First-principles data

HISS gives neutral H in an interstitial position in Al4RhLa2Ge2 in C2/m (36-atom cell) a density of states within about 0.4 eV of the Fermi energy of 0.288 states/eV per atom.

GGA-PBEsol predicts that the (10-10) surface of Cu6TaTi2 in P6/mmm (12.6 Å film) has a γ_surf of 2.46 J m-2.

r²SCAN gives a neutral Cr vacancy (site 2 of 2) in MnCr2GeSe6 in R3 (30-atom cell) an average outward relaxation of the first-neighbor shell around the defect of 0.064 Å and a maximum host-atom displacement of 0.502 Å.

optB88-vdW gives NiZnLaGe2 in I-4m2 a density of states within about 0.4 eV of the Fermi energy of 0.320 states/eV per atom.

GGA-PBEsol predicts that ordered PbTe0.5Se0.5 in Pmma has an excess enthalpy over a mechanical mixture of Cmcm PbTe and Cmcm PbSe of 32.66 meV atom⁻¹.

GGA-PBEsol gives a substitutional Nb impurity at the Au site (next to 10 Au and 2 Sn) in SnAu5 in R32 (1 in 20) a substitution energy of 0.16 eV.

r²SCAN gives Bi substituting for Te (next to 1 Al) in LaAlTe2 in Pm (1 in 12) a substitution energy of 1.91 eV.

HSE gives AgCu2Au in P4/mmm (remark: doubtful: the cell and its end members may not have kept one structure) an excess enthalpy over a mechanical mixture of Pm-3m AuCu3 and Pm-3m AuAg3 of 40.38 meV atom⁻¹.

r²SCAN predicts that a substitutional Sn impurity at the Al site in Al2GaY in P4/mmm (1 in 16) has an a-axis length of 4.232 Å, a lattice constant c of 4.323 Å, an average distance from the dopant site to its 12 nearest neighbors of 3.100 Å and a change in average atomic volume of 1.788 %.

r²SCAN predicts that InMn4Nb in F-43m has an a-axis length of 7.408 Å.

SevenNet-0+D3(BJ) (machine-learned potential) predicts that K2Cd2F2BrCl3 in Pm has a mean atomic volume of 26.8 Å^3/atom.

HSEsol predicts that AuTi3C in Cmcm has a density of states within about 0.4 eV of the Fermi energy of 0.483 states/eV per atom.

r²SCAN gives a substitutional Si impurity at the In site in In2Sc6O in Fm-3m (1 in 8) an a-axis length of 8.931 Å, an average distance from the dopant site to its 12 nearest neighbors of 3.074 Å and a change in average atomic volume of -1.479 %.

PET-OMat-S (machine-learned potential) gives the (110) surface of ZnAg3Y4 in P4/mmm (5.0 Å film) a γ_surf of 0.88 J m-2.

HISS gives the (110) surface of In2AgSc3 in P4/mmm (9.5 Å film) (remark: doubtful) a density of states within about 0.2 eV of the Fermi energy of 0.631 states/eV per atom.

r²SCAN predicts that the (010) surface of Al4CuPdSc2 in Amm2 (10.3 Å film) has a mean NN distance of 2.548 Å, a distance between the top and bottom atomic planes of the slab of 8.373 Å and a separation of the closest pair of atoms of 2.460 Å.